{"formula": "α-cristobalite SiO2(101) with 4.9 single silanols per nm²", "case": "band of the Mg-O stretch of OH2 bonded to Mg (one mode per cell) at the reacting site before the step Mg-O-H* + HfCl4 → Mg-O-HfCl3* + HCl (earlier: MgCp2 binds at O-H and loses Cp as CpH, then H2O replaces the grafted group's Cp with OH, releasing CpH), 1.6 nm² cell", "xc": "PBEsol", "remark": "not checked against measurements; other bonds also changed, which the equation doesn't show; less sure, as it couples to atoms that were held", "infrared intensity (per cell, field normal to the surface) [km/mol]": 19}